DFT results

Task: estimate the HSE06 ΔSCF on r²SCAN+rVV10 geometries result for an O atom (in C9H21O3Ti; bonded to C and Ti, and to Hf of the surface) of the adsorbed product of the step O-H* + Ti(OiPr)4 → O-Ti(OiPr)3* + iPrOH on OH-terminated m-HfO2(001) (7.6 bridging OH nm⁻²) (areal coverage of 0.95 per square nanometer) (remark: its lab check passed, but had no case like this; the product may have lower forms).
Answer: core-level O 1s binding energy (from the vacuum level of the adsorbate-free surface, calibrated to one measured line) 536.35 eV and core-level O 1s binding-energy shift (relative to the substrate's own line) 1.04 eV